Calculated properties

We ran PET-OMat-S (machine-learned potential) on Ta3In [No. 223] and found that its lowest q = 0 optical phonon frequency ν_opt (minus sign if imaginary) is 66.09 1/cm.

We ran MEAM (force field) on L12 PtNi3 [Pm-3m] (-1% biaxial strain in the (110) plane) and found that its lowest q = 0 optical phonon frequency ν_opt (minus sign if imaginary) is 161.1 1/cm.

We ran MACE-MPA-0 (machine-learned potential) on HfZr3Pt2N2 [P3m1] and found that its lowest q = 0 optical phonon frequency ν_opt (minus sign if imaginary) is 49.61 1/cm.

When V3Cu2 [I4/mmm] (at 3 GPa) is calculated with HSE06, the lowest q = 0 optical phonon frequency ν_opt (minus sign if imaginary) is 122.9 1/cm.

We ran PBEsol on Ta2Zr2MoP5 [P-6m2] and found that its lowest q = 0 optical phonon frequency ν_opt (minus sign if imaginary) is 79.15 1/cm, its phonon-induced electrical resistivity parallel to the basal plane at 300 K is 49.95 μΩ·cm, its phonon-limited resistivity along the c axis at 300 K is 315.2 μΩ·cm, its e-ph coupling constant is 0.404 and its electron mean free path at 300 K is 3.176 nm.

We ran MACE-MPA-0 (machine-learned potential) on Zn4S2SeTe [R3m] and found that its lowest q = 0 optical phonon frequency ν_opt (minus sign if imaginary) is -65.18 1/cm.

We ran PBEsol on CaPtNiSi2 [I-4m2] and found that its lowest q = 0 optical phonon frequency ν_opt (minus sign if imaginary) is 123.9 1/cm.

When CaZn4SeTe4 [No. 44] is calculated with r2SCAN, the lowest q = 0 optical phonon frequency ν_opt (minus sign if imaginary) is 19.36 1/cm, the orientationally averaged electronic relative permittivity ε_r,∞ is 6.765 and the isotropically averaged refractive index n(λ → ∞) is 2.601.

We ran PBEsol on HfVN2 [No. 141] (remark: not the ground state) and found that its lowest q = 0 optical phonon frequency ν_opt (minus sign if imaginary) is -71.95 1/cm.

When wurtzite CdTe [P63mc] (+1% biaxial strain in the (11-20) plane) is calculated with HSE06, the lowest q = 0 optical phonon frequency ν_opt (minus sign if imaginary) is 31.21 1/cm.

When Ag2TeI4 [No. 87] is calculated with GFN1-xTB (tight binding), the lowest q = 0 optical phonon frequency ν_opt (minus sign if imaginary) is 37.56 1/cm.

When GaAlB3N5 [R3m] (at 20 GPa) is calculated with PBEsol, the lowest q = 0 optical phonon frequency ν_opt (minus sign if imaginary) is 111.0 1/cm.